formula & space group & case & functional & result \\
\hline
Mg$_{3}$Nb$_{6}$O$_{11}$ & P$\bar{3}$m1 & Sr incorporated on the Mg sublattice (Sr$_\text{Mg}$) (4-fold site), on 1 of 6 sublattice sites & GGA-PBEsol & computed energy separation between the highest filled and lowest empty states 0.174 eV \\
LiTiP$_{2}$O$_{7}$ & P2$_{1}$ & neutral vacant O site (Va$_\text{O}$) (site 6 of 7), 44 atoms per supercell & CAM-B3LYP & computed energy separation between the highest filled and lowest empty states 6.696 eV; total magnetization of the cell 4 μB; largest atomic spin magnetic moment 0.780 μB \\